{"compound": "perovskite-type CaTiO3 with 2 Al on the Ti sublattice and 1 vacancy on the O sublattice per 8 formula units", "system": "stress-free P1 cell, most stable ordering found, pseudocubic frame with a ≤ b ≤ c", "method": "GGA-PBEsol", "remark": "the same calculation in r2SCAN+rVV10 missed its lab check; the cell is polar, so this may be a frozen ferroelectric's response", "soft TO mode frequency for E ∥ a [cm-1]": 123, "soft-mode frequency along the b axis [cm-1]": 133, "frequency of the soft mode polarized along c [cm-1]": 52, "Δε_soft/ε_ion along a": 0.16, "soft-mode fraction of the ionic dielectric constant along b": 0.12, "soft-mode dielectric strength normalised to the sum over all polar phonons (E ∥ c)": 0.39}
{"compound": "the aqueous cleavage of the Si-Ge bond of SiH2F-GeH3 (a cluster model of SiGe) by HF", "system": "3 further explicit waters, etchant at 1 mol/L, associative path", "method": "r2SCAN-D4/SMD//B3LYP-D4", "remark": "this method missed its lab check", "G_rel of the reactant complex (RC) at 25 °C, with the infinitely separated reactants set to zero [kJ mol⁻¹]": 23.3, "Gibbs free energy difference ΔG at 25 °C of transition state 1 (Si-F formation accompanied by H transfer) with respect to the sum of the isolated reactants [kJ mol⁻¹]": 26.9, "free-energy difference at 25 °C (first intermediate, an adduct, minus separated reactants) [kJ mol⁻¹]": 25.9, "Gibbs free energy of TS2 (Si–Ge bond cleavage) relative to the separated reactants at 25 °C [kJ mol⁻¹]": 64.3, "relative free energy of the bond-cleaved second intermediate bearing a new group on its center (25 °C, sum of isolated reactants set to zero) [kJ mol⁻¹]": 48.4, "G_rel of the 3rd TS (2 H transfers, T = 25 °C, separated reactants as reference) [kJ mol⁻¹]": 52.4}
{"compound": "AlN with 33.3% cation-site In doping in the layered-hexagonal (h-BN-type) phase, layers held planar", "system": "in-plane lattice fixed to that of wurtzite (0001) at +2% biaxial strain, one Al32In16N48 special quasirandom structure", "method": "DFT-LDA", "remark": "not checked against measurements", "relative energy (wurtzite film = 0) [meV per formula unit]": 379.6}
{"compound": "OsO2", "space_group": "Pa-3", "system": "r2SCAN structure", "method": "PBEsol + Boltzmann transport with a constant mean free path", "remark": "the same calculation in r2SCAN missed its lab check", "initial slope dρ_H/dB of the ordinary Hall resistivity at 295 K (negative if electron-like) [×10⁻¹⁰ m³/C]": 5.76}
{"compound": "RuAl(110) (clean surface)", "system": "N atom (bonded to 3 C and Al) of intact adsorbed AlH3(NMe3), surface coverage 1.00 nm⁻²", "method": "r2SCAN+rVV10", "remark": "partly dissociated, with a bond stretched by over 18%", "internuclear distance of the nitrogen-carbon bond [angstrom]": 1.48, "internuclear distance of the nitrogen-aluminum bond [angstrom]": 2.09, "z − z(top heavy atom of the adsorbate-free surface) [angstrom]": 3.6}
{"compound": "4H-carborundum", "system": "substitutional Re on the Si site (Re_Si), site 2b, first coordination shell 4 × C, average site–C distance 1.89 Å", "method": "r2SCAN with HSE06 band edges", "no-phonon line energy for hole trapping by the defect in charge state 0 [eV]": 2.08, "relaxation energy E_rel (hole capture, initial charge 0) [eV]": 0.25, "average phonon energy for hole capture in charge state 0 [meV]": 83, "lower bound on the Huang–Rhys factor S for hole capture in charge state 0": 3.0, "classical nonradiative hole-trapping barrier (defect charge 0 before capture) [eV]": 3.32, "photoluminescence linewidth at room temperature for recombination of a valence-band hole with the defect in charge state 0 [eV]": 0.35}
{"compound": "tausonite (strontium titanium trioxide)", "system": "Fe in an interstitial position (Fe_i)", "method": "HSE", "remark": "this charge state isn't settled", "shortest Fe–O bond length, q = +4 [angstrom]": 1.80, "shortest Fe–O bond length, q = +3 [angstrom]": 1.80, "shortest Fe–O bond length, q = +2 [angstrom]": 1.88, "shortest Fe–O bond length, q = +1 [angstrom]": 1.96}
{"compound": "amorphous Ga-Zn mixed oxide with a molar Ga-to-Zn ratio of 5:1", "system": "Ga atom (neighbours O at 1.86, 1.87 and 1.88 Å; H at 1.55 Å; nearest metal Ga at 2.81 Å; 1.55 Å from the defect) at an O vacancy holding one H (charge +1; as H on metal; the missing O was bonded to 3 Ga; nearest metals Ga at 2.0 Å, Ga at 2.4 Å, Ga at 2.5 Å, Ga at 3.1 Å and Zn at 3.5 Å)", "method": "HSE06 on r2SCAN geometries", "remark": "such values missed their lab check; a learned potential made the glass; the sign means little, as η is near 1", "C_Q(⁷¹Ga) [MHz]": -28.1, "EFG asymmetry parameter η": 0.94}